Computed values

We ran VASP (PBEsol) on phosphorus-doped ZnTe with a dopant concentration of 10^15.8 cm⁻³, grown at 700 °C and anion share 0.3 (remark: in holes, at the solubility limit) and found that its log₁₀(doping limit/cm⁻³) is 19.87.

We ran VASP (PBEsol with hybrid band edges) on InSe doped to 10^18.2 cm⁻³ with cadmium and grown at 650 °C in 10^0 bar of hydrogen with the anion chemical potential a fraction 0.7 of the way from the anion-poor to the anion-rich limit (remark: in holes, at the solubility limit) and found that its log₁₀(doping limit/cm⁻³) is 15.35.

When diamond (C) doped with boron to 10^19 cm⁻³ at a growth temperature of 1700 °C is calculated with HSE06 (33% exact exchange in cubic BN) defect energies in mass action (remark: in holes, at the solubility limit), the log₁₀(doping limit/cm⁻³) is 18.43.

We ran our DFT code (r2SCAN) on arsenic-doped CdTe with a dopant concentration of 10^17.4 cm⁻³, grown at 560 °C and anion share 0.2 (remark: in holes, at the solubility limit) and found that its log₁₀(doping limit/cm⁻³) is 19.26.

We ran VASP (PBEsol with hybrid band edges) on cubic BN doped with beryllium to a concentration of 10^18.6 cm⁻³ and annealed at 700 °C after growth at 1700 °C, anion share 1 and a hydrogen pressure of 10^−0.5 bar (remark: hydrogen from H2 or its compound with the anion, whichever gives it the lower chemical potential; in holes, at the solubility limit) and found that its log₁₀(doping limit/cm⁻³) is 16.17.

We ran VASP (PBEsol with hybrid band edges) on Al-doped Ge (10^18.9 cm⁻³) grown at 400 °C (remark: in holes, at the solubility limit) and found that its log₁₀(doping limit/cm⁻³) is 19.70.

We ran our DFT code (r2SCAN) on hexagonal 4H-SiC with Ga at a doping level of 10^20.6 cm⁻³ (growth conditions: 2200 °C, anion share 1) (remark: in holes, at the solubility limit) and found that its log₁₀(doping limit/cm⁻³) is 19.38.

When beryllium-doped GaAs with a dopant concentration of 10^15.5 cm⁻³, grown at 600 °C and anion share 0.5 is calculated with VASP (PBEsol) (remark: in holes, at the solubility limit), the log₁₀(doping limit/cm⁻³) is 20.48.

We ran our DFT code (r2SCAN) on tantalum-doped WS2 with a dopant concentration of 10^20.6 cm⁻³, grown at 1100 °C and anion share 0.8 (remark: in holes, at the solubility limit) and found that its log₁₀(doping limit/cm⁻³) is 20.82.

We ran our DFT code (r2SCAN) on BP, doped with 10^18.4 cm⁻³ Be, grown at 1100 °C with anion share 1 (remark: in holes, at the solubility limit) and found that its log₁₀(doping limit/cm⁻³) is 18.01.

We ran VASP (PBEsol with hybrid band edges) on beryllium-doped GaSb with a dopant concentration of 10^20.1 cm⁻³, grown at 700 °C and anion share 0.56 (remark: in holes, at the solubility limit) and found that its log₁₀(doping limit/cm⁻³) is 19.93.

We ran VASP (PBEsol) on SnS grown in a hydrogen ambient (10^−2.5 bar, 400 °C, anion share 1) with Na at a doping level of 10^18.15 cm⁻³ and given a post-growth anneal at 275 °C (remark: hydrogen from H2 or its compound with the anion, whichever gives it the lower chemical potential; in holes, at the solubility limit) and found that its log₁₀(doping limit/cm⁻³) is 20.31.

We ran VASP (PBEsol) on Si_(1−x)Ge_x (x = 47%) doped with 10^20.18 cm⁻³ Ga and grown at 900 °C (remark: in holes, at the solubility limit) and found that its log₁₀(doping limit/cm⁻³) is 20.65.

We ran VASP (PBEsol with hybrid band edges) on phosphorus-doped ZnTe with a dopant concentration of 10^17.75 cm⁻³, grown at 1000 °C and anion share 0.5 (remark: in holes, at the solubility limit) and found that its log₁₀(doping limit/cm⁻³) is 19.15.

When 4H-SiC, doped with 10^20.15 cm⁻³ Al, grown at 2175 °C with anion share 1 is calculated with HSE06 defect energies in mass action (remark: in holes, at the solubility limit), the log₁₀(doping limit/cm⁻³) is 19.33.

When Si with 45% Ge, doped with 10^15.1 cm⁻³ Ga, grown at 600 °C is calculated with VASP (PBEsol) (remark: in holes, at the solubility limit), the log₁₀(doping limit/cm⁻³) is 20.22.

We ran VASP (PBEsol with hybrid band edges) on niobium-doped MoTe2 with a dopant concentration of 10^19.4 cm⁻³, grown at 675 °C and anion share 0.1 (remark: in holes, at the solubility limit) and found that its log₁₀(doping limit/cm⁻³) is 20.70.

We ran VASP (PBEsol with hybrid band edges) on GaSb with 40% AlSb, doped with 10^17.3 cm⁻³ Be, grown at 450 °C with anion share 0.65 and 10^−3 bar of hydrogen, annealed at 350 °C (remark: in holes, at the solubility limit) and found that its log₁₀(doping limit/cm⁻³) is 18.93.

We ran VASP (PBEsol) on BAs grown in a hydrogen ambient (10^0 bar, 825 °C, anion share 1) with Be at a doping level of 10^19.2 cm⁻³ and given a post-growth anneal at 575 °C (remark: in holes, at the solubility limit) and found that its log₁₀(doping limit/cm⁻³) is 19.72.

We ran HSE06 defect energies in mass action on 3C-SiC grown at T = 1600 °C with anion share 1 and doped with Al to a concentration of 10^17 cm^-3 (remark: in holes, at the solubility limit) and found that its log₁₀(doping limit/cm⁻³) is 19.37.

We ran HSE06 defect energies in mass action on niobium-doped MoS2 with a dopant concentration of 10^19.5 cm⁻³, grown at 1100 °C and anion share 0.85 (remark: in holes, at the solubility limit) and found that its log₁₀(doping limit/cm⁻³) is 20.67.

When phosphorus-doped CdTe with a dopant concentration of 10^17.4 cm⁻³, grown at 420 °C and anion share 0.2 is calculated with VASP (PBEsol with hybrid band edges) (remark: in holes, at the solubility limit), the log₁₀(doping limit/cm⁻³) is 16.17.

When a solid solution of 40% GaP in GaAs, grown with anion share 0.3 at 1000 °C and doped with 10^17.9 carbon atoms per cm³ is calculated with VASP (PBEsol with hybrid band edges) (remark: in holes, at the solubility limit), the log₁₀(doping limit/cm⁻³) is 15.40.

We ran VASP (PBEsol with hybrid band edges) on CdTe incorporating 50% ZnTe and 10^17.25 phosphorus atoms per cm³, grown at 1000 °C with anion share 0 under a hydrogen pressure of 10^0 bar and subsequently heat-treated at 400 °C (remark: in holes, at the solubility limit) and found that its log₁₀(doping limit/cm⁻³) is 18.94.

When beryllium-doped GaP with a dopant concentration of 10^18.95 cm⁻³, grown at 1000 °C and anion share 0.55 is calculated with our DFT code (r2SCAN) (remark: in holes, at the solubility limit), the log₁₀(doping limit/cm⁻³) is 20.19.

When AlGaN:Si (Al content 30%, Si concentration 10^19 cm⁻³, T_growth = 1150 °C, Δμ(N) = −1 eV) is calculated with our DFT code (r2SCAN, Freysoldt) (remark: the most electrons that any dose of the donor gives), the log₁₀(doping limit/cm⁻³) is 20.04.

We ran VASP (PBEsol with hybrid band edges) on cadmium-doped GaSe with a dopant concentration of 10^17.1 cm⁻³, grown at 700 °C and anion share 1 (remark: in holes, at the solubility limit) and found that its log₁₀(doping limit/cm⁻³) is 16.30.

When Ga-doped Ge (10^18.3 cm⁻³) grown at 575 °C is calculated with our DFT code (r2SCAN) (remark: in holes, at the solubility limit), the log₁₀(doping limit/cm⁻³) is 20.73.

We ran our DFT code (r2SCAN) on SnS incorporating 10% SnSe and 10^18.55 silver atoms per cm³, grown at 400 °C with anion share 1 under a hydrogen pressure of 10^−1.5 bar and subsequently heat-treated at 400 °C (remark: hydrogen from H2 or its compound with the anion, whichever gives it the lower chemical potential; in holes, at the solubility limit) and found that its log₁₀(doping limit/cm⁻³) is 19.83.

When zinc-doped GaAs with a dopant concentration of 10^17.2 cm⁻³, grown at 900 °C and anion share 0.3 is calculated with VASP (PBEsol with hybrid band edges) (remark: in holes, at the solubility limit), the log₁₀(doping limit/cm⁻³) is 19.80.

When CdTe:P,Cl ([P] = 10^18.3 cm⁻³, [Cl] = 10^17 cm⁻³) grown at 625 °C with anion share 0.8 is calculated with our DFT code (r2SCAN) (remark: in holes, at the solubility limit), the log₁₀(doping limit/cm⁻³) is 17.79.

We ran HSE (25% exact exchange in Si, 33% in Ge) defect energies with mass action on silicon with gallium and phosphorus concentrations of 10^19.75 and 10^16 cm⁻³ respectively, grown at 1200 °C under a hydrogen partial pressure of 10^−4 bar and post-annealed at 600 °C (remark: in holes, at the solubility limit) and found that its log₁₀(doping limit/cm⁻³) is 20.06.